Calculations on Ru (Fm-3m) (under a constant hydrostatic pressure of 8 GPa, in shear on (111) along [11-2], other stresses relaxed, stress and strain counted from the hydrostatic state) with r2SCAN (remark: past the first instability in r2SCAN) yield a d(Ru–Ru) (most elongated Ru–Ru bond, shear strain γ = 10.5%) of 2.789 angstrom, a d(Ru–Ru) (most elongated Ru–Ru bond, shear strain γ = 14%) of 2.840 angstrom, a d(Ru–Ru) (most elongated Ru–Ru bond, shear strain γ = 17.5%) of 2.893 angstrom, a d(Ru–Ru) (most elongated Ru–Ru bond, shear strain γ = 21%) of 2.948 angstrom and a d(Ru–Ru) (most elongated Ru–Ru bond, shear strain γ = 24.5%) of 3.004 angstrom.